1. tetragonal HgBeTe2 (I-42d, no. 122): AFQMC on cohesion (with the RPA's size correction) auxiliary-field QMC cohesive energy E_coh 2.542 eV per atom, correlation share of E_coh 47 %
2. hexagonal Ti2GeN (P6_3/mmc, no. 194): r2SCAN D_calc 5.94 g cm⁻³, decomposition energy (negative if stable) 24 meV atom⁻¹, cohesive energy 5.81 eV per atom, density of states at the Fermi level 0.50 per eV per atom
3. MgZnFe4O8 (R3m): r²SCAN+U G 79 GPa, E-modulus 207 GPa
4. Sr3MnTiO7 (I4mm): r2SCAN net magnetization 0.0 μB per atom
5. Bi2Sn3Se6 (Cmcm): optB86b-vdW D_calc 6.65 g cm⁻³, decomposition energy (negative if stable) 19 meV atom⁻¹ [measured: Bi2Sn3Se6 (cubic, Fm-3m): density = 6.5578 g/cm³ (calculated from X-ray cell)]
6. Th3MgC (Pm-3m): r2SCAN D_calc 9.04 g cm⁻³, decomposition energy (negative if stable) 22 meV atom⁻¹, cohesive energy 5.60 eV per atom, density of states at the Fermi level 0.66 per eV per atom
7. MnPd7 (Fm-3m): r2SCAN atomic volume 15 Å³/atom
8. orthorhombic CaNiGa2 (Cmcm, no. 63), (041) facet, non-spin-polarized: r2SCAN electron work function 3.5 eV
9. orthorhombic TiTa2C3 (Immm, no. 71): r2SCAN net magnetization 0.0 μB per atom
10. calcite-type GaBO3: HSE06 net magnetization 0.0 μB per atom
11. tetragonal Ba2OTe (P4/nmm, no. 129): diffusion Monte Carlo on cohesion (with LDA's fixed nodes, against r²SCAN) DMC correction to E_coh -0.04 eV per atom
12. hexagonal Ca5Sb3 (P6_3/mcm, no. 193): r²SCAN+rVV10 (remark: the magnetic order is undecided) maximum atomic magnetic moment μ_max 0.07 μB, net magnetization 0.05 T, magnitude of the spin polarisation P at the Fermi energy 22 %